DFT results

a-GaZnO (Ga:Zn = 5:1), Ga atom (bonded to 4 O and 1 H; to 4 O without the defect; 1.73 Å from the defect) at interstitial H (charge -1; as H on metal; nearest metals Zn at 1.7 Å, Ga at 1.7 Å, Ga at 2.6 Å, Ga at 2.6 Å and Ga at 3.3 Å) by LAK on r2SCAN geometries (remark: such values missed their lab check; a learned potential made the glass; usually not the lowest form at this charge) -> gallium-71 quadrupolar coupling C_Q 22.3 MHz
a-InGaO (In:Ga = 1:5), Ga atom (neighbours O at 1.76, 1.83 and 1.92 Å; H at 1.67 Å; nearest metal Ga at 3.07 Å; 1.67 Å from the defect) at an O vacancy holding one H (charge +1; as H on metal; the missing O was bonded to 1 In and 2 Ga; nearest metals Ga at 1.6 Å, Ga at 2.0 Å, In at 2.5 Å, Ga at 3.3 Å and Ga at 3.6 Å) by r²SCAN (remark: such values missed their lab check; a learned potential made the glass) -> gallium-71 quadrupolar coupling C_Q -20.4 MHz, asymmetry parameter η of the electric field gradient tensor 0.49
amorphous multicomponent oxide with In, Ga and Zn cations in a mole ratio of 2:3:1, Ga atom (bonded to 4 O; 3.43 Å from the defect) at an O vacancy (charge 0; the missing O was bonded to 1 In, 2 Ga and 1 Zn; nearest metals In at 1.6 Å, Ga at 1.7 Å, Ga at 2.3 Å, Zn at 2.8 Å and Ga at 3.4 Å) by LAK on r2SCAN geometries (remark: such values missed their lab check; a learned potential made the glass) -> gallium-71 quadrupolar coupling C_Q 17.2 MHz
amorphous multicomponent oxide with In, Ga and Zn cations in a mole ratio of 3:2:1, Ga atom (neighbours O at 1.80, 1.81, 1.82 and 1.84 Å; nearest metal Zn at 3.01 Å; 3.75 Å from the defect) at an O vacancy (charge +2; the missing O was bonded to 1 In and 2 Ga; nearest metals In at 2.2 Å, Ga at 2.4 Å, Ga at 3.2 Å, In at 3.7 Å and Ga at 3.8 Å) by LAK on r2SCAN geometries (remark: such values missed their lab check; a learned potential made the glass) -> gallium-71 quadrupolar coupling C_Q -10.3 MHz, asymmetry parameter η of the electric field gradient tensor 0.74
a-InGaO (In:Ga = 1:2), Ga atom (bonded to 4 O; 3.08 Å from the defect) at interstitial H (charge +1; as a hydroxyl; nearest metals Ga at 2.4 Å, In at 2.6 Å, In at 2.7 Å, In at 3.0 Å and Ga at 3.1 Å) by r²SCAN (remark: such values missed their lab check; a learned potential made the glass) -> gallium-71 quadrupolar coupling C_Q 11.2 MHz, asymmetry parameter η of the electric field gradient tensor 0.68
Ga2O3 in the amorphous phase, Ga atom (bonded to 4 O; to 5 O without the defect; 2.08 Å from the defect) at an O vacancy (charge +2; the missing O was bonded to 4 Ga; nearest metals Ga at 2.1 Å, Ga at 2.1 Å, Ga at 2.3 Å, Ga at 2.4 Å and Ga at 3.1 Å) by LAK on r2SCAN geometries (remark: such values missed their lab check; a learned potential made the glass) -> gallium-71 quadrupolar coupling C_Q -18.6 MHz
a-InGaO (In:Ga = 1:1), Ga atom (bonded to 4 O; 3.05 Å from the defect) at interstitial H (charge -1; as a hydroxyl; nearest metals Ga at 2.4 Å, In at 2.5 Å, In at 2.6 Å, Ga at 3.1 Å and In at 3.2 Å) by r²SCAN (remark: such values missed their lab check; a learned potential made the glass; metals trap two of the electrons, and in HSE06 such forms are almost never as stable as charge +1; includes a lasting rearrangement of the glass) -> gallium-71 quadrupolar coupling C_Q 19.4 MHz, asymmetry parameter η of the electric field gradient tensor 0.70
a-GaZnO (Ga:Zn = 1:2), Ga atom (neighbours O at 1.89, 1.96, 1.98 and 2.08 Å; H at 1.63 Å; nearest metal Ga at 2.96 Å; 1.63 Å from the defect) at an O vacancy with one H 3.9 Å away (charge -1; as H on metal; the missing O was bonded to 1 Ga and 3 Zn; the metals nearest to the vacant site are Zn at 1.5 Å, Zn at 1.6 Å, Zn at 1.8 Å, Zn at 2.0 Å and Zn at 3.3 Å) by HSE06 on r2SCAN geometries (remark: such values missed their lab check; a learned potential made the glass; metals trap two of the electrons, and in HSE06 such forms are almost never as stable as charge +1) -> gallium-71 quadrupolar coupling C_Q -26.1 MHz, asymmetry parameter η of the electric field gradient tensor 0.62